DFT results

With DFT-r2SCAN, we obtain for chalcopyrite AgInS2 [I-42d] an E_form of -0.58 eV atom⁻¹.
With DFT-r2SCAN, we obtain for rhombohedral NiSiSr2 [R3m] an E_form of -0.38 eV atom⁻¹.
Calculations on tetragonal BiSn [I-4m2] with r2SCAN+rVV10 yield an E_form of 0.09 eV atom⁻¹.
Calculations on tetragonal SiTaZr [I4/mmm] with DFT-r2SCAN yield an E_form of -0.76 eV atom⁻¹.
With r2SCAN+rVV10, we obtain for Rb2TiTeO6 [R3] an E_form of -2.13 eV atom⁻¹.
Calculations on Pu2C3-type diyttrium tricarbide with DFT-r2SCAN yield an E_form of -0.39 eV atom⁻¹.
With r2SCAN+U, we obtain for tetragonal CuEuGdO4 [I4mm] an E_form of -2.75 eV atom⁻¹.
Calculations on RaSr2MgSi2O8 [P-3m1] with DFT-r2SCAN yield an E_form of -3.24 eV atom⁻¹.